Computed values

formula	system	theory	remark	vertical level above valence band of GaN (charge +4 to +3) [eV]	relaxation energy after the vertical transition (charge +4 to +3) [eV]	mass-weighted displacement ΔQ between the charge states (+4/+3) [amu^½ Å]
near-interface Ga vacancy in a pseudomorphic Al₀.₅Ga₀.₅N/GaN(0001) heterostructure	interface 2: N-polar GaN(000-1) in contact with Al₀.₅Ga₀.₅N, site 3.5 Å into Al₀.₅Ga₀.₅N with 4 N neighbours	HSE06	one site in one model; one charge is only metastable; the defect moves or rebonds away from this site; this method missed its lab check	0.65	0.77	1.9